DFT results

## Ni(CH2CHCH2)(CH2CCH2) adsorbed on the Si-terminated NiSi2(111) surface
rev-vdW-DF2 results
shortest Ni-Si distance (adsorbate Ni, surface Si): 2.36 Å
minimum Ni-Ni bond length between adsorbate and surface: 2.53 Å
shortest C-Si distance (adsorbate C, surface Si): 1.92 Å
longest Ni-C bond length in the adsorbate: 2.29 Å
longest C–C bond in the adsorbed species: 1.50 Å

## Ni(CH3N(CH3)CH2CHN(CH3)CH3) adsorbed on Ni/Si-terminated NiSi(010) (axes b < a < c)
rev-vdW-DF2 results
shortest Ni-Si distance (adsorbate Ni, surface Si): 2.19 Å
minimum Ni-Ni bond length between adsorbate and surface: 2.46 Å
shortest C-Si distance (adsorbate C, surface Si): 2.03 Å
longest C-N bond length in the adsorbate: 1.49 Å
C–C bond length in the adsorbate: 1.55 Å
internal Ni-N bond length of the adsorbate: 2.03 Å

## Ni(tmeda) adsorbed on Ni-terminated δ-Ni2Si(100) (axes b < a < c), tmeda: tetramethylethylenediamine
rev-vdW-DF2 results
shortest Ni-Si distance (adsorbate Ni, surface Si): 2.34 Å
minimum Ni-Ni bond length between adsorbate and surface: 2.39 Å
shortest N-Ni distance (adsorbate N, surface Ni): 2.08 Å
longest C-N bond length in the adsorbate: 1.49 Å
C–C bond length in the adsorbate: 1.53 Å
internal Ni-N bond length of the adsorbate: 2.04 Å